compound, space group, system, theory, result
cesium yttrium fluoride Cs3YF6, Fm-3m, -, DFT (r2SCAN), magnetization M 0.00 μB/atom
magnesium iron germanide MgFeGe, P4/nmm, spin-unpolarized, DFT (r2SCAN), ρ 5.48 g/cm^3; cohesive energy per atom 3.41 eV atom⁻¹; DOS at the Fermi level 0.766 per eV per atom
CaSmCrO4, Cmc21, -, r²SCAN+U, E_f -3.18 eV atom⁻¹
epsilon-Ag2V4O11, -, -, DFT (r2SCAN), average Li binding energy at interstitial sites 2.52 eV atom⁻¹; volumetric swelling on lithium uptake 2.8 %; average Li intercalation voltage 2.52 V; lithium uptake in atoms per formula unit 2; ΔE vs. competing phases (Li-filled host) 92 meV atom⁻¹
U-Pt-Sn compound U2Pt2Sn, P4_2/mnm, -, DFT (r2SCAN), ρ 14.51 g/cm^3; energy above the lowest-energy combination of other phases -31 meV atom⁻¹; cohesive energy per atom 5.94 eV atom⁻¹; DOS at the Fermi level 0.77 per eV per atom
K3LiIrO4, C2/m, -, DFT (r2SCAN), average volume per atom 17.5 Å³/atom
iron chromium oxide Fe2CrO4, Imma, -, r²SCAN+U, average volume per atom 10.7 Å³/atom
Ag5AsO4, I-4, -, DFT (r2SCAN), magnetization M 0.00 μB/atom